- SrBaZr2O6 (space group Fm-3m): rigid-ion Morse (force field) V/N 14.6 Å^3/atom